DFT results

With r²SCAN+rVV10, we obtain for RbCuS (space group P63/mmc, No. 194) a V/N of 22.8 Å3/atom. With r²SCAN+D4, we obtain for PBr2Cl (space group Pnma, No. 62) a ΔH_f of -0.55 eV atom⁻¹.